r²SCAN run on PbHgSeTe in P3m1 finished: volume = 37.2 Å³/atom
PET-OMat-S (machine-learned potential) run on ZnGa2Te4 in Ama2 finished: volume = 31.8 Å³/atom
GGA-PBE run on WTiO4 in Pnc2, uniaxial strain ε = -0.8% along [100] finished: volume = 10.9 Å³/atom
GGA-PBEsol run on dimanganese trisulfide in R-3c finished: volume = 14.5 Å³/atom